DFT results

With mBEEF, we obtain for B4NP2Sb in P3m1 an enthalpy of formation of 0.15 eV atom⁻¹.